First-principles data

## β-Si3N4(0001) with 6.0 NH2 and 6.0 NH per nm², Si atom (bonded to 4 F, and to N of the surface) of intact adsorbed SiF4, coverage 0.67 per nm²
r²SCAN ΔSCF on r²SCAN+rVV10 geometries results
remark: its lab check passed, but had no case like this
core-level Si 2p3/2 binding energy (from the vacuum level of the adsorbate-free surface, calibrated to one measured line): 107.74 eV
core-level Si 2p3/2 binding-energy shift (relative to the substrate's own line): 3.07 eV
initial-state part of the Si 2p3/2 shift (relative to the substrate's own line): 1.76 eV
final-state (screening) part of the Si 2p3/2 shift (relative to the substrate's own line): 1.31 eV

## NiSi(010) (clean surface, Pnma indexing, b = shortest axis), surface Si atom (bonded to 4 Ni and Si, and to Mo of the adsorbate; 0.2 Å above the adsorbate-free surface's top heavy atom) beside reacted MoOCl4 (split into Cl3MoO (on Ni and Si) and Cl (on Si)), coverage 0.89 per nm²
RPBE ΔSCF on r²SCAN+rVV10 geometries results
remark: its lab check passed, but had no case like this; the thin slab distorts; the surface is metastable, as it has a lower form; other products may be lower
core-level Si 2p3/2 binding energy (from the Fermi level, calibrated to one measured line): 98.88 eV
core-level Si 2p3/2 binding-energy shift (relative to the substrate's own line): -0.80 eV

## bare RuAl(110), Si atom (bonded to 2 H and 2 N, and to 2 Ru of the surface) of intact adsorbed SiH2(NMe2)2, coverage 1.00 per nm²
PBEsol ΔSCF on r²SCAN+rVV10 geometries results
remark: its lab check passed, but had no case like this; at best metastable, as a reacted form is lower
core-level Si 2p3/2 binding energy (from the Fermi level, calibrated to one measured line): 100.01 eV

## F-terminated Si(100)-(2×1) (one F per dimer atom), surface Si atom (bonded to 4 Si; 2.7 Å below the surface's top heavy atom; one of 8 alike)
r²SCAN ΔSCF on r²SCAN+rVV10 geometries results
core-level Si 2p3/2 binding energy (from the vacuum level, calibrated to one measured line): 105.44 eV
core-level Si 2p3/2 binding-energy shift (relative to the substrate's own line): -0.11 eV
initial-state part of the Si 2p3/2 shift (relative to the substrate's own line): -0.21 eV
final-state (screening) part of the Si 2p3/2 shift (relative to the substrate's own line): 0.10 eV

## AlN(10-10) with one OH on each surface Al atom and one H on each surface N atom, Si atom (in C3H9Si; bonded to 3 C, and to O of the surface) of the adsorbed product of the step O-H* + SiMe3(NMe2) → O-SiMe3* + HNMe2, coverage 1.08 per nm²
PBEsol ΔSCF on r²SCAN+rVV10 geometries results
remark: its lab check passed, but had no case like this; the surface is metastable, as it has a lower form; the product may have lower forms
core-level Si 2p3/2 binding energy (from the vacuum level of the adsorbate-free surface, calibrated to one measured line): 105.39 eV

## amorphous SiO2 after drying, with 1.4 free OH/nm² and exposed, strained Si centers, surface Si atom (bonded to 4 O, and to S of the adsorbate; 1.5 Å below the adsorbate-free surface's top heavy atom) beside intact adsorbed PhSH, coverage 0.69 per nm²
HSE06 ΔSCF on r²SCAN+rVV10 geometries results
remark: its lab check passed, but had no case like this; one small patch, and a learned potential made the glass; the surface is metastable, as it has a lower form
core-level Si 2p3/2 binding energy (from the vacuum level of the adsorbate-free surface, calibrated to one measured line): 109.32 eV
core-level Si 2p3/2 binding-energy shift (relative to the substrate's own line): 0.47 eV

## clean (001)-oriented C54 TiSi2 surface, Si atom (bonded to 3 Cl and Si) of intact adsorbed Si2Cl6, coverage 0.64 per nm²
RPBE ΔSCF on r²SCAN+rVV10 geometries results
remark: its lab check passed, but had no case like this; the thin slab distorts; the surface is metastable, as it has a lower form; partly dissociated, with a bond stretched by over 18%; at best metastable, as a reacted form is lower; a bond of the surface opens
core-level Si 2p3/2 binding energy (from the Fermi level, calibrated to one measured line): 102.09 eV
core-level Si 2p3/2 binding-energy shift (relative to the substrate's own line): 3.01 eV

## hydroxylated α-Al2O3(0001), with 15.3 bridging OH per nm², Si atom (in SiH3; bonded to 3 H, and to O of the surface) of the adsorbed product of the step O-H* + Si2H6 → O-SiH3* + SiH4, coverage 0.73 per nm²
r²SCAN ΔSCF on r²SCAN+rVV10 geometries results
remark: its lab check passed, but had no case like this; the product may have lower forms
core-level Si 2p3/2 binding energy (from the vacuum level of the adsorbate-free surface, calibrated to one measured line): 105.59 eV

## pristine CoSi2(111) terminated by a complete Si–Co–Si triple layer, Si atom (bonded to H and 3 N) of intact adsorbed SiH(NMe2)3, coverage 0.91 per nm²
RPBE ΔSCF on r²SCAN+rVV10 geometries results
remark: its lab check passed, but had no case like this; at best metastable, as a reacted form is lower; the hole is probably overscreened in this small cell
core-level Si 2p3/2 binding energy (from the Fermi level, calibrated to one measured line): 102.35 eV
core-level Si 2p3/2 binding-energy shift (relative to the substrate's own line): 2.85 eV

## amorphous HfO2 with 6.7 OH per nm², Si atom (in Cl3Si; bonded to 3 Cl, and to O of the surface) of reacted SiCl4 (split into Cl3Si (on O) and Cl (on Hf)), coverage 0.84 per nm²
r²SCAN ΔSCF on r²SCAN+rVV10 geometries results
remark: its lab check passed, but had no case like this; one small patch, and a learned potential made the glass; other products may be lower
core-level Si 2p3/2 binding energy (from the vacuum level of the adsorbate-free surface, calibrated to one measured line): 108.03 eV

## (2×2)-O_hcp/Ru(0001) at θ_O = 0.25, Si atom (bonded to C and 3 Cl) of intact adsorbed Si(nPr)Cl3, coverage 0.99 per nm²
r²SCAN ΔSCF on r²SCAN+rVV10 geometries results
remark: its lab check passed, but had no case like this; at best metastable, as a reacted form is lower
core-level Si 2p3/2 binding energy (from the Fermi level, calibrated to one measured line): 102.77 eV

## H/Si0.5Ge0.5(100)-(2×1) with two H per dimer, one on each atom, surface Si atom (bonded to H, Si and Ge, and to Si of the adsorbate; 0.1 Å above the adsorbate-free surface's top heavy atom) beside reacted SiCl2 (inserted into a surface Ge-Si bond), coverage 0.82 per nm²
HSE06 ΔSCF on r²SCAN+rVV10 geometries results
remark: its lab check passed, but had no case like this; one random arrangement of the alloy; other products may be lower
core-level Si 2p3/2 binding energy (from the vacuum level of the adsorbate-free surface, calibrated to one measured line): 104.19 eV
core-level Si 2p3/2 binding-energy shift (relative to the substrate's own line): 0.19 eV